| crystal | symmetry | theory | remark | highest-frequency Γ mode without LO–TO splitting [cm-1] |
|---|---|---|---|---|
| FeCo2Pt | Cm | SevenNet-l3i5 (machine-learned potential) | without LO-TO splitting | 296 |
| Pb5Bi | R32 | SevenNet-l3i5 (machine-learned potential) | without LO-TO splitting | 45 |
| Ti3Ta2VN6 | Amm2 | PET-OMat-S (machine-learned potential) | without LO-TO splitting | 694 |
| ThAu2 | P6/mmm | DFT (r2SCAN) | without LO-TO splitting | 143 |